Simulation summary

intermetallic Ti2PdAl8 (No. 123) | r²SCAN | optical dielectric constant (real part, 633 nm) 4.6 | imaginary relative permittivity (2nk) at 633 nm 20
intermetallic Pd6AuZn (No. 12) | r²SCAN (remark: metallic, and in good metals electrons carry most of the heat) | B/G ratio 3.87 | P-wave velocity VP 4.34 km/s | transverse acoustic velocity 1.90 km/s | average speed of sound 2.15 km/s | Debye temperature 259 K | κph,min 0.74 W/m-K
TlSr2PuBr8 (P2/m) | HSE06 | calculated band gap 2.9 eV
In3TeSe3 (No. 148) | r2SCAN+rVV10 | In 5s PDOS at EF (states/eV/In atom) 0.16 | In 5p PDOS at EF (states/eV/In atom) 0.093 | Te 5s PDOS at EF (states/eV/Te atom) 0.012 | Te 5p PDOS at EF (states/eV/Te atom) 0.13 | Se 4p PDOS at EF (states/eV/Se atom) 0.14
Rb2MnGeS4 (No. 70) | r2SCAN+rVV10 | formation energy per atom -1.1 eV per atom
manganese chromium tungsten oxide MnCr2WO8 (No. 65) | HSE06 | calculated minimum direct band gap 1.71 eV | calculated fundamental gap including spin–orbit effects 1.68 eV
intermetallic Y5IrAu4 (No. 123) | r²SCAN | spectral extent of optical hyperbolicity 0.00 eV | avg. Im ε_inter for λ from 800 to 2500 nm 25
calcium magnesium ruthenium oxide Ca2MgRuO6 (No. 12) | r²SCAN | elastic modulus c46 11.4 GPa
Sr2Pt7AlP3 (I-4m2) | r²SCAN | DOS at EF 0.33 per eV per atom
rubidium zinc fluoride Rb2ZnF6 (No. 225) | HSE06 | calculated band gap 2.1 eV
intermetallic CaPd4In2Al (No. 166) | r²SCAN | unscreened plasma energy of the conduction electrons 6.18 eV | minimum principal-axis bare plasma energy ħω_p,min 5.09 eV | ħω of the lowest plasmon 12.09 eV | −Re(ε)/Im(ε) at a wavelength of 633 nm 0.88 | solar absorptivity of the opaque material 30 % | visible transmittance T_vis at a film thickness of 10 nm 45 %
Sc2Pd2Bi (P4/mbm) | r²SCAN | shortest Pd–Pd bond length 2.76 Å | minimum Sc–Pd interatomic distance 2.81 Å | minimum Pd–Bi interatomic distance 3.01 Å